tetragonal Bi2PbSn2 (#139) / optB86b-vdW / E_f: 0.1 eV/atom
RbNa2Bi (Pmmn) / HSE06 hybrid DFT (remark: doubtful: it includes the strain energy of another functional's geometry) / E_f: -0.4 eV/atom
trigonal Ag6Au3BiSn2 (#156) / HSE06 hybrid DFT / E_f: 0.0 eV/atom
hexagonal HgS (#194) / HSE06+D3(BJ) / E_f: -0.1 eV/atom; vs experiment: HgS (α, trigonal, P3121): formation enthalpy -59 kJ/mol
monoclinic Ca2S4Si (#11) / PET-OMat-S (machine-learned potential) / E_f: -1.5 eV/atom
Sc3CoCd (P63/mmc) / mBEEF (remark: doubtful: it includes the strain energy of another functional's geometry) / E_f: -0.2 eV/atom
tetragonal Ir3Mg4Pd3Ta2 (#123) / HSE06 hybrid DFT / E_f: -0.6 eV/atom
orthorhombic Al4Ni5Ti3 (#25) / MACE-MPA-0 (machine-learned potential) (remark: doubtful: it relaxed to a cell whose proportions differ from the given one's by over 8%) / E_f: -0.4 eV/atom
orthorhombic Cu2SiTe4Zn (#39) / vdW-DF2 (remark: doubtful: it includes the strain energy of another functional's geometry) / E_f: -0.1 eV/atom
tetragonal In5RhSc (#123) / r2SCAN meta-GGA / E_f: -0.5 eV/atom
orthorhombic Sc2SiZn3 (#69) / r2SCAN meta-GGA / E_f: -0.5 eV/atom
tetragonal RuTi7 (#139) / r²SCAN-L / E_f: -0.1 eV/atom
rhombohedral BaBi2Li4 (#166) / r²SCAN+rVV10 / E_f: -0.8 eV/atom
tetragonal Ag2BaNb2O7 (#139) / MACE-MPA-0 (machine-learned potential) / E_f: -2.2 eV/atom
tetragonal AlCd2LiSe4 (#82) / SCAN+rVV10 (remark: doubtful: it includes the strain energy of another functional's geometry) / E_f: -1.0 eV/atom
Mo3Se4 (R-3) / OFR2 (remark: doubtful: it includes the strain energy of another functional's geometry) / E_f: -0.6 eV/atom
monoclinic HfTe4V2 (#8) / MACE-MPA-0 (machine-learned potential) / E_f: -0.5 eV/atom
PdNi3 (C2/m), spins ferromagnetic / RPA@PBEsol (remark: doubtful: it includes the strain energy of another functional's geometry) / E_f: 0.0 eV/atom
orthorhombic Fe4MnPdPt2 (#47) / DFT (PBEsol) / E_f: 0.0 eV/atom
orthorhombic Cu2GeMgTe4 (#38) / optPBE-vdW (remark: doubtful: it includes the strain energy of another functional's geometry) / E_f: -0.2 eV/atom
tetragonal AlCuOTe (#129) / BEEF-vdW / E_f: -1.0 eV/atom
rhombohedral ordered Mg0.4Cd0.4Zn0.2S (#160) / SCAN+rVV10 (remark: doubtful: it includes the strain energy of another functional's geometry) / E_f: -1.1 eV/atom
tetragonal C2HfNb (#123) / MACE-MPA-0 (machine-learned potential) / E_f: -0.8 eV/atom
tetragonal As3FeLa2Rh4 (#115) / HSE06 hybrid DFT (remark: doubtful: it includes the strain energy of another functional's geometry) / E_f: -1.1 eV/atom